{"compound": "Ag2PbS3", "space_group": "Cmc21", "method": "MS-B86bl", "remark": "doubtful: it includes the strain energy of another functional's geometry", "enthalpy of formation [eV per atom]": 0.0}
{"compound": "Hf5Al4", "space_group": "P63/mcm", "method": "PBEsol", "enthalpy of formation [eV per atom]": -0.3}
{"compound": "CdS2Te2Zn3", "space_group": "R3m", "method": "MS2", "remark": "doubtful: it includes the strain energy of another functional's geometry", "enthalpy of formation [eV per atom]": -0.5}
{"compound": "TiPdGe", "space_group": "F-43m", "method": "LDA", "remark": "doubtful: it includes the strain energy of another functional's geometry", "enthalpy of formation [eV per atom]": -0.7}